DFT results

crystal; space group; case; method; remark; Ge–Al nearest-neighbour bond length for charge +1 [Å]; Ge off-site displacement, q = +1 [Å]
ordered AlSb0.125As0.875; F-43m, No. 216; germanium-on-arsenic substitution, ordered-alloy host, Wyckoff position 24g, coordinated by 4 Al atoms (mean bond length 2.47 Å); hybrid DFT (HSE06); this charge state isn't settled; 2.47; 0.21